Simulation summary

crystal	system	method	remark	result
amorphous HfO2 surface bearing 6.7 OH groups per nm²	reaction O-H* + HfCp(NMe2)3 → O-Hf(C5H5)(NMe2)2* + HNMe2 (HfCp(NMe2)3 = (cyclopentadienyl)tris(dimethylamido)hafnium) at a full inhibitor layer of benzotriazole (bound by benzotriazole + OH* → C6H4N3* + H2O; 4.2 per nm²), 1.19 nm² surface unit cell, gas-phase pressure of 10 Pa	transition-state theory on HSE06-D3(BJ)//r2SCAN+rVV10	not checked against measurements; a surface atom is drawn up, over an unknown barrier; from a constrained structure, not a true saddle; one patch of a glass that a learned potential made; the final products' energy is unknown; with estimated vibrations	log10 of the site-normalised net rate (s⁻¹) at 150 °C, parallel reactions not considered -52.6; log10 of the site-normalised net rate (s⁻¹) at 250 °C, parallel reactions not considered -43.9; log10 of the site-normalised net rate (s⁻¹) at 350 °C, parallel reactions not considered -38.0
clean TiN(100) surface	reaction Mo(CO)6 → Mo(CO)5* + CO*, slab cell with a surface area of 1.16 nm²	r2SCAN+rVV10	an unconfirmed saddle	lower limit of the transition-state imaginary frequency 164 cm-1; ZPE(TS) − ZPE(separated reactants) -0.05 eV
α-cristobalite SiO2(101) slab terminated with NH2 at 4.9 groups/nm²	reaction N-H* + Hf(MeCp)2Me(OMe) → N-Hf(MeCp)2Me* + MeOH (Hf(MeCp)2Me(OMe) = methoxo(methyl)bis(methylcyclopentadienyl)hafnium), 1.63 nm² surface unit cell, gas-phase pressure of 10 Pa	transition-state theory on ωB97M-V//r2SCAN+rVV10	r2SCAN+rVV10 missed its lab check on sticking probabilities; the slab has a lower form; the surface is metastable, as it has a lower form	Arrhenius activation energy for reaction from the adsorbed state (250 °C) 1.19 eV; log10 k_fwd (k_fwd in s⁻¹, adsorbed reactant) at 250 °C -1.5; log10(k_−1/s⁻¹) for the reverse step at 250 °C 12.3; log10 of the fraction of impinging molecules that react at 250 °C -11.0
bare (110) face of tungsten	reaction [C5H7O2]* + Hf(MeCp)2Me2 → Me* + [C5H7O2]Hf(MeCp)2Me* (Hf(MeCp)2Me2 = dimethylbis(methylcyclopentadienyl)hafnium) at a full inhibitor layer of acetylacetone (enol) (bound by Hacac → C5H7O2* + ½ H2; 2.7 per nm²), slab cell with a surface area of 1.48 nm²	r2SCAN+rVV10	not checked against measurements; a higher saddle may lie on the way; an unconfirmed saddle	apparent barrier (transition state vs. separated reactants) 1.97 eV; activation barrier from the adsorbed state 2.67 eV
bare (0001) face of ruthenium	reaction Ru(acac)3 → C15H20O6Ru* + H* (by C-H scission; Ru(acac)3 = tris(acetylacetonato)ruthenium), 1.57 nm² surface unit cell, gas-phase pressure of 10 Pa	transition-state theory on r2SCAN+rVV10	this method missed its lab check on sticking probabilities; assumes that the H is carried off; crowded by its periodic images; the adsorbed molecule has a nearly broken bond	log10 of the site-normalised net rate (s⁻¹) at 150 °C, parallel reactions not considered -1.3; log10 of the site-normalised net rate (s⁻¹) at 250 °C, parallel reactions not considered 1.3; log10 of the site-normalised net rate (s⁻¹) at 350 °C, parallel reactions not considered 3.0; log10 of the site-normalised net rate (s⁻¹) at 450 °C, parallel reactions not considered 3.8